Relaxed structures from a DFT study of interstitial C near the interface of nitrided SiO2 on 4H-SiC(11-20)

They can include metastable forms and reference structures, such as a clean host or a free molecule. Learned potentials proposed many of the starting structures, and made any amorphous part.

A periodic cell (C69H4N12O60Si107), relaxed in r2SCAN:
252
Lattice="10.6618 0 0 0 10.0772 0 0.2082 1.0451 27.3764" pbc="T T T"
Si 2.61 0.164 0.587
C 2.698 2.125 0.556
Si 7.995 0.376 0.711
Si 0.926 2.86 0.656
Si 4.581 5.282 0.728
Si 9.925 5.39 0.677
Si 6.182 7.815 0.686
Si 0.904 7.869 0.704
C 6.278 9.684 0.687
Si 6.237 2.835 0.762
N 6.178 4.591 0.837
N 0.972 9.617 0.809
N 7.817 2.122 0.883
N 0.852 4.63 0.928
N 4.619 7.032 0.873
N 9.991 7.134 0.896
C 8.816 4.641 2.028
C 10.651 2.058 2.098
Si 8.869 2.748 2.144
Si 7.096 5.281 2.14
Si 1.957 5.385 2.057
C 1.923 7.221 2.076
C 7.165 7.165 2.129
C 3.612 9.676 2.115
C 8.93 9.678 2.147
Si 0.055 0.171 2.175
Si 5.365 0.266 2.195
C 5.331 2.145 2.241
Si 3.562 2.731 2.195
C 3.617 4.623 2.188
Si 3.658 7.786 2.171
Si 8.94 7.79 2.171
Si 2.683 0.177 3.709
Si 8.057 0.232 3.728
C 2.667 2.116 3.728
C 8.048 2.141 3.741
Si 0.841 2.562 3.712
C 0.446 4.359 3.682
C 6.273 4.663 3.743
Si 9.519 5.252 3.669
C 9.72 7.129 3.731
Si 6.28 7.793 3.726
C 0.917 9.604 3.733
C 6.274 9.686 3.723
Si 6.258 2.768 3.756
Si 4.492 5.28 3.758
C 1.278 5.434 3.807
C 4.494 7.183 3.756
Si 0.955 7.442 3.751
Si 5.398 0.247 5.271
C 5.384 2.137 5.288
C 10.677 2.076 5.305
Si 3.599 2.743 5.284
Si 8.912 2.734 5.297
C 3.701 4.624 5.337
C 8.869 4.625 5.306
Si 7.119 5.28 5.309
C 7.146 7.171 5.283
Si 3.654 7.839 5.313
Si 8.923 7.787 5.279
C 3.624 9.712 5.267
C 8.926 9.669 5.276
Si 0.055 10.248 5.274
Si 2.041 5.395 5.444
C 1.915 7.259 5.406
C 2.717 2.134 6.827
C 8.039 2.124 6.84
Si 0.942 2.75 6.811
Si 6.268 2.756 6.834
C 0.966 4.65 6.803
Si 9.84 5.289 6.8
C 9.841 7.18 6.814
Si 6.285 7.803 6.829
C 0.942 9.698 6.848
C 6.275 9.689 6.818
Si 2.72 10.319 6.819
Si 8.053 10.31 6.824
C 6.289 4.643 6.861
Si 4.543 5.277 6.87
C 4.524 7.176 6.85
Si 0.957 7.829 6.863
C 5.378 2.137 8.364
C 10.718 2.144 8.364
Si 3.604 2.761 8.373
Si 8.941 2.76 8.37
C 8.961 4.649 8.356
C 3.61 4.652 8.379
Si 1.832 5.28 8.378
Si 7.188 5.285 8.373
C 1.84 7.174 8.384
C 7.184 7.177 8.358
Si 3.618 7.8 8.377
Si 8.957 7.798 8.36
C 3.609 9.69 8.366
C 8.948 9.687 8.365
Si 5.387 10.32 8.355
Si 10.72 10.329 8.38
C 2.714 2.138 9.921
C 8.048 2.138 9.914
Si 0.935 2.756 9.911
Si 6.27 2.765 9.897
C 0.945 4.643 9.909
C 6.284 4.654 9.906
Si 4.507 5.284 9.911
Si 9.833 5.277 9.905
C 4.517 7.181 9.915
C 9.846 7.172 9.897
Si 0.96 7.798 9.911
Si 6.294 7.803 9.893
C 0.948 9.689 9.932
C 6.282 9.691 9.886
Si 2.725 10.318 9.916
Si 8.059 10.32 9.904
C 10.708 2.132 11.449
C 5.386 2.151 11.429
C 3.626 4.659 11.446
Si 1.84 5.271 11.439
Si 7.158 5.289 11.445
C 1.855 7.178 11.431
C 7.183 7.185 11.424
Si 8.97 7.802 11.431
C 8.944 9.694 11.447
Si 5.402 10.326 11.418
Si 8.924 2.749 11.467
Si 3.597 2.767 11.463
C 8.93 4.643 11.45
Si 3.636 7.802 11.458
C 3.615 9.699 11.463
Si 10.721 10.312 11.484
C 2.67 2.147 13.045
C 8.023 2.128 13.046
Si 0.895 2.724 13.018
Si 6.255 2.774 12.986
C 0.936 4.628 12.984
C 6.271 4.663 13.024
Si 4.487 5.293 13.007
Si 9.849 5.286 12.963
C 4.558 7.175 13.024
C 9.893 7.173 12.964
Si 1.001 7.791 12.985
Si 6.324 7.8 12.982
C 6.297 9.695 12.958
Si 2.71 10.339 13.012
Si 8.073 10.301 13.015
C 0.955 9.68 13.086
N 10.578 2.007 14.332
N 5.228 2.145 14.262
N 3.496 4.628 14.321
N 2.018 7.109 14.252
N 7.327 7.141 14.283
Si 1.886 5.373 14.42
Si 8.94 7.82 14.443
N 9.013 9.582 14.354
Si 5.352 10.459 14.377
Si 8.994 2.768 14.543
Si 3.647 2.876 14.474
C 9.001 4.671 14.549
Si 7.245 5.382 14.471
Si 3.595 7.824 14.488
C 3.655 9.69 14.49
Si 10.601 10.332 14.569
H 3.145 10.046 15.396
O 6.354 10.119 15.587
O 0.92 5.155 15.736
H 8.413 2.274 15.81
O 6.466 4.932 15.815
O 9.647 7.112 15.755
Si 9.98 5.5 15.92
O 4.193 7.319 15.912
O 3.149 2.52 16.002
O 0.442 9.895 16.085
O 4.158 4.683 17.132
Si 5.741 5.05 17.236
Si 6.4 10.016 17.169
Si 3.337 3.322 17.416
O 9.53 5.047 17.408
Si 4.643 7.596 17.436
O 5.142 9.119 17.631
O 7.78 9.335 17.59
Si 0.529 9.975 17.717
O 6.416 1.412 17.783
O 5.843 6.564 17.778
O 0.38 1.449 18.117
O 1.898 3.582 18.075
O 6.409 3.998 18.258
O 1.957 9.445 18.264
O 4.22 2.504 18.512
O 3.424 7.339 18.465
O 10.082 9.146 18.579
Si 5.829 2.564 18.721
Si 0.943 2.663 19.004
Si 9.87 5.022 18.987
Si 8.526 9.277 19.015
O 0.425 6.055 19.298
Si 2.744 8.516 19.337
O 10.327 3.542 19.45
O 7.883 8.017 19.795
O 8.615 5.486 19.911
O 8.258 10.582 19.949
O 3.941 9.323 20.059
O 6.301 2.327 20.232
O 1.826 2.147 20.252
O 1.782 7.917 20.495
Si 0.656 6.793 20.727
Si 8.429 6.861 20.77
Si 7.201 1.2 20.969
O 9.897 7.405 21.225
Si 4.552 9.774 21.48
O 6.136 10.148 21.466
Si 2.338 1.831 21.735
O 3.724 1.024 21.86
O 1.036 5.705 21.872
O 7.463 6.621 22.035
O 8.057 1.954 22.122
O 1.137 0.993 22.441
O 4.3 8.563 22.521
O 2.632 3.168 22.607
O 9.689 4.107 22.633
O 7.011 4.211 22.942
Si 8.335 3.27 23.035
Si 0.182 5.158 23.14
Si 6.844 5.788 23.295
O 5.305 6.291 23.558
Si 4.934 7.869 23.832
O 10.173 6.375 23.935
O 6.386 8.523 24.044
Si 1.009 10.847 24.037
Si 2.298 3.393 24.174
O 1.207 4.565 24.231
O 1.945 9.613 24.45
O 10.13 10.69 24.429
O 8.604 2.78 24.564
O 7.698 5.979 24.669
O 1.609 2.07 24.797
O 8.887 8.26 25.03
O 7.553 10.521 24.988
O 3.586 3.724 25.073
Si 9.11 6.663 25.095
O 3.995 8.21 25.121
Si 8.895 1.318 25.181
Si 7.43 8.932 25.177
Si 2.829 9.172 25.727
O 9.586 6.125 26.547
Si 4.01 3.984 26.605
O 6.913 8.398 26.605
O 3.368 10.473 26.604
O 1.799 8.379 26.696
O 9.158 1.289 26.77
O 5.558 3.459 26.817
H 0.391 3.661 26.783
O 4.063 5.619 26.815
H 5.946 11.083 27.176

A periodic cell (C69H4N12O60Si107, charge -2), relaxed in r2SCAN:
252
Lattice="10.6618 0 0 0 10.0772 0 0.2082 1.0451 27.3764" pbc="T T T"
C 2.758 2.139 0.517
Si 2.646 0.189 0.578
Si 0.964 2.856 0.616
Si 0.917 7.943 0.646
N 0.929 4.621 0.68
Si 4.73 5.281 0.706
Si 10.005 5.399 0.711
Si 6.289 7.82 0.715
C 6.346 9.689 0.706
Si 8.054 0.385 0.754
Si 6.33 2.844 0.783
N 6.339 4.597 0.843
N 4.74 7.037 0.838
N 0.988 9.694 0.782
N 7.905 2.131 0.91
N 10.034 7.158 0.914
Si 2.03 5.422 1.815
C 2.036 7.29 1.87
C 0.065 2.115 2.127
C 3.703 4.621 2.073
C 8.979 4.654 2.137
Si 3.722 7.81 2.098
C 3.663 9.701 2.091
Si 0.104 0.223 2.193
Si 5.403 0.28 2.197
C 5.382 2.153 2.232
Si 3.606 2.747 2.168
Si 8.955 2.769 2.193
Si 7.211 5.275 2.204
C 7.236 7.164 2.168
Si 9.013 7.779 2.232
C 8.983 9.684 2.178
C 1.331 5.513 3.375
Si 1.026 7.368 3.646
Si 2.698 0.186 3.687
Si 8.075 0.232 3.746
C 2.7 2.109 3.698
C 6.265 4.663 3.748
Si 4.439 5.278 3.704
C 4.487 7.181 3.723
Si 6.283 7.781 3.735
C 0.948 9.619 3.718
C 6.286 9.68 3.731
C 8.067 2.139 3.758
Si 0.882 2.666 3.777
Si 6.276 2.771 3.763
Si 9.741 5.226 3.817
C 9.771 7.129 3.797
C 0.664 4.414 4.111
Si 5.378 0.227 5.266
C 10.674 2.042 5.326
C 5.371 2.122 5.286
Si 3.579 2.744 5.253
Si 8.922 2.737 5.314
C 3.583 4.619 5.266
Si 1.8 5.267 5.276
Si 7.096 5.266 5.317
C 7.132 7.16 5.298
Si 3.58 7.781 5.278
Si 8.922 7.774 5.298
C 3.603 9.675 5.26
C 8.924 9.656 5.296
Si 0.061 10.236 5.264
C 8.822 4.62 5.358
C 1.836 7.172 5.378
C 2.696 2.119 6.818
Si 0.913 2.75 6.821
Si 6.24 2.746 6.827
Si 4.442 5.258 6.816
Si 9.805 5.255 6.84
C 4.476 7.157 6.835
C 9.809 7.156 6.848
Si 0.931 7.788 6.842
Si 6.245 7.782 6.819
C 6.253 9.671 6.824
Si 2.696 10.3 6.801
Si 8.036 10.298 6.824
C 8.014 2.111 6.856
C 0.917 4.632 6.909
C 6.209 4.633 6.856
C 0.926 9.665 6.854
Si 5.36 10.305 8.348
C 5.349 2.12 8.37
C 10.686 2.118 8.387
Si 3.572 2.748 8.357
Si 8.911 2.742 8.378
C 3.567 4.635 8.381
C 8.9 4.629 8.393
Si 1.788 5.26 8.397
Si 7.127 5.263 8.365
C 1.81 7.155 8.399
C 7.142 7.158 8.365
Si 3.58 7.78 8.36
Si 8.922 7.776 8.362
C 3.584 9.673 8.367
C 8.92 9.666 8.379
Si 10.696 10.306 8.372
C 2.683 2.121 9.925
C 8.014 2.119 9.933
Si 0.901 2.742 9.914
Si 6.237 2.748 9.894
C 6.24 4.636 9.919
Si 4.465 5.266 9.898
Si 9.794 5.256 9.915
C 4.482 7.164 9.918
C 9.812 7.153 9.914
Si 0.93 7.779 9.908
Si 6.259 7.784 9.887
C 0.921 9.67 9.943
C 6.252 9.673 9.894
Si 2.696 10.302 9.906
Si 8.031 10.302 9.903
C 0.906 4.628 9.951
C 5.354 2.134 11.438
Si 7.122 5.271 11.443
C 1.823 7.162 11.446
C 7.151 7.168 11.432
Si 8.94 7.784 11.433
Si 5.373 10.309 11.414
C 10.676 2.115 11.466
Si 8.892 2.732 11.471
Si 3.564 2.752 11.455
C 3.591 4.644 11.454
C 8.893 4.626 11.474
Si 1.803 5.254 11.452
Si 3.603 7.785 11.451
C 3.585 9.683 11.468
C 8.915 9.676 11.46
Si 10.693 10.296 11.481
Si 0.863 2.71 13.023
Si 6.224 2.758 12.985
C 0.905 4.613 13.01
C 6.238 4.648 13.034
Si 4.454 5.277 13.004
Si 9.818 5.269 12.971
C 4.529 7.159 13.03
C 9.864 7.157 12.979
Si 0.972 7.776 12.989
Si 6.294 7.784 12.98
C 6.268 9.68 12.966
Si 2.682 10.323 13.009
Si 8.046 10.285 13.017
C 2.639 2.131 13.054
C 7.992 2.112 13.062
C 0.927 9.664 13.099
N 5.2 2.132 14.273
N 3.467 4.615 14.334
N 1.989 7.097 14.271
N 7.296 7.129 14.293
N 10.549 1.995 14.35
Si 1.855 5.36 14.429
Si 8.911 7.806 14.446
N 8.984 9.568 14.37
Si 5.324 10.447 14.374
Si 8.963 2.752 14.549
Si 3.618 2.862 14.469
Si 7.217 5.369 14.468
Si 3.568 7.81 14.484
C 3.629 9.675 14.495
C 8.971 4.657 14.566
Si 10.574 10.319 14.57
H 3.116 10.031 15.398
O 6.327 10.12 15.596
H 8.389 2.265 15.825
O 6.449 4.926 15.827
O 0.892 5.152 15.758
O 9.611 7.103 15.77
Si 9.95 5.492 15.925
O 4.171 7.316 15.919
O 3.132 2.511 16.01
O 0.419 9.899 16.102
O 4.142 4.688 17.143
Si 5.725 5.051 17.24
Si 6.382 10.018 17.172
Si 3.322 3.324 17.411
O 9.512 5.053 17.428
Si 4.624 7.595 17.436
O 5.13 9.116 17.641
O 7.765 9.343 17.601
Si 0.519 9.987 17.726
O 6.396 1.41 17.799
O 5.823 6.564 17.789
O 0.376 1.458 18.144
O 1.884 3.598 18.066
O 6.39 4.002 18.269
O 1.949 9.459 18.278
O 4.203 2.51 18.516
O 3.408 7.347 18.472
O 10.071 9.161 18.592
Si 5.81 2.567 18.73
Si 0.945 2.683 19.013
Si 9.867 5.039 19
Si 8.514 9.29 19.024
O 0.421 6.076 19.309
Si 2.742 8.53 19.347
O 10.329 3.56 19.465
O 7.879 8.029 19.807
O 8.618 5.503 19.933
O 8.247 10.598 19.952
O 3.948 9.325 20.065
O 1.861 2.195 20.245
O 6.287 2.337 20.241
O 1.778 7.936 20.505
Si 0.653 6.811 20.741
Si 8.43 6.88 20.792
Si 7.198 1.218 20.982
O 9.898 7.433 21.233
Si 4.554 9.774 21.494
O 6.136 10.164 21.476
Si 2.36 1.878 21.736
O 3.717 1.021 21.856
O 1.037 5.726 21.88
O 8.068 1.977 22.118
O 7.469 6.644 22.052
O 1.12 1.087 22.42
O 4.324 8.553 22.519
O 2.707 3.205 22.597
O 9.74 4.092 22.639
O 7.053 4.231 22.94
Si 8.371 3.281 23.049
Si 0.216 5.157 23.167
Si 6.86 5.802 23.319
O 5.316 6.296 23.555
Si 4.935 7.869 23.856
O 10.176 6.339 23.971
Si 1.051 10.905 24.021
O 6.373 8.539 24.085
Si 2.387 3.43 24.179
O 1.295 4.604 24.218
O 2.048 9.692 24.335
O 10.188 10.721 24.446
O 8.64 2.79 24.57
O 7.701 5.992 24.688
O 1.663 2.119 24.777
O 8.913 8.267 24.939
O 7.603 10.535 24.93
O 3.687 3.738 25.055
Si 9.116 6.674 25.134
O 3.965 8.199 25.11
Si 8.934 1.328 25.2
Si 7.473 8.952 25.173
Si 2.818 9.214 25.685
O 1.664 8.49 26.544
Si 4.109 4.001 26.607
O 9.534 6.176 26.597
O 7.05 8.432 26.623
O 3.384 10.479 26.577
O 9.177 1.272 26.776
H 0.414 3.511 26.785
O 5.655 3.461 26.822
O 4.239 5.638 26.75
H 6.017 11.075 27.189

A periodic cell (C69H4N12O60Si107, charge -1, net moment 1 μB), relaxed in r2SCAN:
252
Lattice="10.6618 0 0 0 10.0772 0 0.2082 1.0451 27.3764" pbc="T T T"
C 2.682 2.082 0.544
Si 2.598 0.122 0.595
Si 0.882 2.791 0.555
N 0.82 4.572 0.591
Si 9.883 5.337 0.595
Si 7.977 0.358 0.713
Si 0.885 7.806 0.738
Si 6.145 7.788 0.694
C 6.259 9.658 0.691
Si 6.219 2.815 0.765
Si 4.528 5.25 0.765
N 0.969 9.559 0.823
N 7.802 2.104 0.874
N 6.135 4.567 0.862
N 4.58 7.001 0.889
N 9.957 7.089 0.852
C 8.819 4.621 2.011
Si 1.747 5.201 1.976
C 10.651 2.036 2.064
Si 8.874 2.736 2.129
Si 7.095 5.257 2.144
C 1.851 7.082 2.117
C 7.152 7.144 2.12
Si 8.933 7.768 2.146
C 3.588 9.624 2.122
C 8.926 9.66 2.133
Si 0.057 0.155 2.178
Si 5.344 0.234 2.2
C 5.317 2.119 2.24
Si 3.545 2.712 2.198
C 3.524 4.604 2.208
Si 3.595 7.715 2.195
C 0.689 4.457 3.315
Si 0.87 2.658 3.637
Si 9.698 5.25 3.599
Si 2.682 0.175 3.717
Si 8.064 0.225 3.719
C 2.677 2.101 3.732
C 8.055 2.135 3.733
Si 6.261 2.761 3.749
C 6.258 4.655 3.743
C 9.737 7.147 3.696
Si 6.278 7.779 3.721
C 0.93 9.604 3.742
C 6.277 9.675 3.724
Si 4.448 5.273 3.769
C 4.485 7.173 3.773
Si 0.98 7.395 3.824
C 1.136 5.48 4.18
C 8.958 4.64 5.245
Si 0.081 0.21 5.26
Si 5.414 0.258 5.27
C 0.062 2.133 5.27
C 5.397 2.145 5.293
Si 3.603 2.751 5.283
Si 8.952 2.754 5.269
Si 7.175 5.277 5.275
C 7.171 7.172 5.277
Si 8.954 7.788 5.255
Si 3.685 7.862 5.342
C 3.648 9.73 5.276
C 8.95 9.68 5.27
C 3.696 4.634 5.369
C 1.976 7.32 5.502
Si 2.042 5.436 5.639
C 2.736 2.146 6.84
C 8.074 2.14 6.83
Si 0.962 2.767 6.819
Si 6.298 2.767 6.824
Si 9.878 5.297 6.792
C 9.87 7.192 6.814
Si 6.319 7.809 6.827
C 6.301 9.699 6.819
Si 2.737 10.334 6.822
Si 8.08 10.324 6.813
C 0.98 4.647 6.947
C 6.337 4.653 6.852
Si 4.582 5.287 6.871
C 4.565 7.186 6.872
Si 0.982 7.869 6.898
C 0.951 9.737 6.863
C 0.071 2.158 8.38
C 5.404 2.151 8.365
Si 3.627 2.777 8.374
Si 8.962 2.777 8.365
C 3.643 4.668 8.4
C 8.982 4.664 8.361
Si 1.856 5.294 8.449
Si 7.215 5.295 8.371
C 1.863 7.192 8.426
C 7.212 7.189 8.367
Si 3.643 7.811 8.387
Si 8.983 7.808 8.355
C 3.631 9.703 8.374
C 8.967 9.699 8.368
Si 5.41 10.332 8.351
Si 0.072 10.35 8.388
C 2.735 2.152 9.929
C 8.067 2.151 9.918
Si 0.954 2.771 9.922
Si 6.291 2.778 9.895
C 6.308 4.667 9.914
Si 4.533 5.298 9.923
Si 9.855 5.289 9.91
C 4.541 7.194 9.933
C 9.868 7.186 9.907
Si 0.982 7.815 9.934
Si 6.317 7.815 9.895
C 0.967 9.706 9.947
C 6.301 9.703 9.891
Si 2.744 10.332 9.918
Si 8.079 10.332 9.901
C 0.966 4.656 9.966
C 5.405 2.163 11.434
Si 7.178 5.301 11.449
C 7.203 7.197 11.434
Si 8.99 7.814 11.435
Si 5.42 10.338 11.417
C 10.725 2.144 11.464
Si 3.616 2.781 11.466
Si 8.942 2.761 11.468
C 3.647 4.673 11.464
C 8.949 4.656 11.461
Si 1.86 5.285 11.473
C 1.876 7.192 11.459
Si 3.656 7.816 11.469
C 3.633 9.713 11.472
C 8.961 9.706 11.453
Si 10.738 10.326 11.489
Si 0.91 2.737 13.028
Si 6.272 2.786 12.988
C 0.954 4.64 13.015
C 6.289 4.676 13.034
Si 4.506 5.305 13.018
Si 9.867 5.298 12.97
C 4.577 7.187 13.041
C 9.911 7.185 12.977
Si 1.019 7.804 13.002
Si 6.342 7.812 12.987
C 6.313 9.707 12.962
Si 8.089 10.312 13.015
Si 2.725 10.352 13.016
C 8.039 2.14 13.052
C 2.686 2.159 13.054
C 0.97 9.693 13.097
N 10.593 2.019 14.346
N 5.245 2.158 14.271
N 3.515 4.641 14.339
N 2.034 7.123 14.278
N 7.342 7.153 14.294
Si 1.903 5.386 14.442
Si 8.955 7.831 14.449
N 9.024 9.593 14.36
Si 5.363 10.471 14.374
Si 9.008 2.778 14.546
Si 3.662 2.887 14.477
Si 7.261 5.394 14.477
Si 3.612 7.838 14.499
C 3.668 9.703 14.496
C 9.016 4.681 14.557
Si 10.613 10.343 14.569
H 3.161 10.062 15.401
O 6.355 10.119 15.59
H 8.425 2.287 15.816
O 6.48 4.946 15.826
O 0.936 5.172 15.762
O 9.657 7.122 15.767
Si 9.992 5.51 15.924
O 4.207 7.34 15.93
O 3.159 2.529 16.006
O 0.447 9.898 16.087
O 4.165 4.692 17.144
Si 5.749 5.057 17.242
Si 6.411 10.025 17.168
Si 3.343 3.329 17.419
O 9.533 5.045 17.407
Si 4.656 7.606 17.454
O 7.801 9.356 17.575
O 5.166 9.125 17.659
Si 0.531 9.975 17.715
O 6.425 1.423 17.778
O 5.852 6.567 17.795
O 0.389 1.449 18.119
O 1.905 3.584 18.083
O 6.412 4.003 18.266
O 1.955 9.433 18.255
O 4.224 2.505 18.512
O 3.439 7.344 18.485
O 10.088 9.149 18.585
Si 5.832 2.567 18.721
Si 0.949 2.662 19.009
Si 9.87 5.017 18.984
Si 8.53 9.277 19.006
O 0.42 6.054 19.301
Si 2.734 8.517 19.344
O 10.329 3.538 19.448
O 7.875 8.007 19.756
O 8.608 5.476 19.899
O 8.251 10.571 19.952
O 3.911 9.354 20.058
O 6.296 2.318 20.23
O 1.824 2.143 20.258
O 1.766 7.914 20.497
Si 0.636 6.793 20.732
Si 8.407 6.856 20.746
Si 7.19 1.187 20.97
O 9.87 7.407 21.211
Si 4.532 9.786 21.481
O 6.121 10.136 21.457
Si 2.328 1.832 21.748
O 3.73 1.05 21.868
O 1.003 5.705 21.878
O 7.41 6.619 21.982
O 8.042 1.942 22.12
O 1.139 0.967 22.438
O 4.252 8.57 22.504
O 2.599 3.176 22.61
O 9.658 4.096 22.627
O 6.971 4.203 22.884
Si 8.297 3.268 23.028
Si 10.807 5.15 23.146
Si 6.781 5.78 23.236
O 5.242 6.285 23.489
Si 4.877 7.857 23.813
O 10.116 6.368 23.918
O 6.323 8.517 24.028
Si 0.975 10.835 24.038
Si 2.271 3.391 24.185
O 1.169 4.557 24.233
O 10.082 10.715 24.389
O 1.878 9.588 24.475
O 8.541 2.785 24.559
O 7.622 5.979 24.604
O 1.59 2.056 24.784
O 8.818 8.26 24.978
O 7.501 10.521 24.955
O 3.563 3.72 25.071
Si 9.025 6.661 25.056
O 3.937 8.18 25.095
Si 8.843 1.316 25.169
Si 7.365 8.934 25.165
Si 2.789 9.146 25.741
O 9.42 6.103 26.506
Si 3.993 3.955 26.615
O 6.854 8.394 26.588
O 3.352 10.447 26.592
O 9.116 1.259 26.748
H 0.369 3.426 26.713
O 1.795 8.343 26.722
O 5.547 3.437 26.809
O 4.047 5.586 26.829
H 5.923 11.064 27.186
